First-principles data

We ran r2SCAN+rVV10 on the reaction MoCl5 → MoCl4* + Cl* at a full inhibitor layer of acetic acid (bound by AcOH → C2H3O2* + ½ H2; 7.4 per nm²), less one molecule per cell, on W(110) (clean surface) (1.48 nm² cell) (remark: not checked against measurements; the inhibitors move aside, over an unknown barrier) and found that its transition-state level, with the zero of energy at the separated reactants is -1.00 eV and its transition-state destabilization by the inhibitor (positive if raised), inhibited minus uninhibited surface at their respective best sites is 5.76 eV.
We ran PBEsol on rescaled r2SCAN geometries on a freestanding 0.64 nm thick membrane with (001) surface orientation, made of TiSi2 in #70 (with a the shortest axis and c the longest, 3 atomic layers) (remark: this method missed its lab check on elements' work functions) and found that its Φ is 3.85 eV.